Formula & Space group & experiment & Theory & Remark & Result \\
\hline
rhombohedral ordered Ca₀.₅Sr₀.₅S₀.₅Te₀.₅ & R3m, No. 160 & - & HSE06 & - & volumetric mass density 4.001 g/cm^3; ⟨d_NN⟩ 3.029 Å; a 4.369 Å; cell parameter along the c axis 21.64 Å; average distance from the Ca site to its 6 nearest neighbors 3.054 Å \\
Cr7Si & Pm-3 & - & r2SCAN & - & volumetric mass density 7.203 g/cm^3; ⟨d_NN⟩ 2.303 Å; a 4.488 Å; average distance from the Si site to its 12 nearest neighbors 2.507 Å \\
monoclinic CuGeSiP₃ & Cc, No. 9 & - & r2SCAN & - & volumetric mass density 3.864 g/cm^3; ⟨d_NN⟩ 2.244 Å; a 6.465 Å; lattice parameter b 11.20 Å; cell parameter along the c axis 6.475 Å; β (conventional cell) 109.4 deg \\
tetragonal GaPtTi₄ & I422, No. 97 & - & r2SCAN & - & volumetric mass density 7.579 g/cm^3; ⟨d_NN⟩ 2.648 Å; a 6.254 Å; cell parameter along the c axis 5.112 Å; average distance from the Ti site to its 15 nearest neighbors 3.055 Å \\
hexagonal neon (Ne) & P6₃/mmc, No. 194 & Ne (fcc, Fm-3m): density 1.51 g/cm³ (4 K) & HSE06+D3 & doubtful: two programs disagree under rVV10 & volumetric mass density 1.827 g/cm^3; ⟨d_NN⟩ 2.957 Å; a 2.963 Å; cell parameter along the c axis 4.824 Å; average distance from the Ne site to its 12 nearest neighbors 2.960 Å \\
tetragonal PtIr₃ & I4/mmm, No. 139 & - & PBEsol & - & volumetric mass density 22.45 g/cm^3; ⟨d_NN⟩ 2.712 Å; a 3.848 Å; cell parameter along the c axis 15.42 Å; average distance from the Ir site to its 12 nearest neighbors 2.723 Å \\
tetragonal GaRh₆Ti & P4/mmm, No. 123 & - & r2SCAN & - & volumetric mass density 10.97 g/cm^3; ⟨d_NN⟩ 2.692 Å; a 5.403 Å; cell parameter along the c axis 3.812 Å; average distance from the Ti site to its 12 nearest neighbors 2.704 Å \\
orthorhombic AlGa₆N₃Sb₄ & Imm2, No. 44 & - & r2SCAN & - & volumetric mass density 5.730 g/cm^3; ⟨d_NN⟩ 2.297 Å; a 3.725 Å; lattice parameter b 3.945 Å; cell parameter along the c axis 38.43 Å; average distance from the Sb site to its 4 nearest neighbors 2.596 Å \\
Ge6SnSSe6 & R3m & - & PBEsol & - & volumetric mass density 5.694 g/cm^3; ⟨d_NN⟩ 2.682 Å; a 3.930 Å; cell parameter along the c axis 69.35 Å; average distance from the Ge site to its 6 nearest neighbors 2.789 Å \\
hexagonal V₂MgB₆ & P6/mmm, No. 191 & - & r2SCAN & - & volumetric mass density 4.316 g/cm^3; ⟨d_NN⟩ 1.917 Å; a 5.193 Å; cell parameter along the c axis 3.148 Å; average distance from the V site to its 12 nearest neighbors 2.335 Å \\
tetragonal Sn₃Ta₅ & I4/mcm, No. 140 & - & r2SCAN & - & volumetric mass density 13.69 g/cm^3; ⟨d_NN⟩ 2.760 Å; a 10.68 Å; cell parameter along the c axis 5.364 Å; average distance from the Sn site to its 10 nearest neighbors 2.914 Å \\
Cd3Pb2Se5 & Imm2 & - & HSE06 & - & volumetric mass density 5.806 g/cm^3; ⟨d_NN⟩ 2.714 Å; a 4.435 Å; lattice parameter b 22.62 Å; cell parameter along the c axis 6.537 Å; average distance from the Pb site to its 4 nearest neighbors 2.960 Å \\